Simulation summary

## Zr7N8 in Fmm2
DFT-r2SCAN results
shear modulus: 138 GPa
Young's modulus: 344 GPa

## monoclinic Th<sub>4</sub>N<sub>5</sub>H in P2/m
DFT-r2SCAN results
shear modulus: 52 GPa
Young's modulus: 136 GPa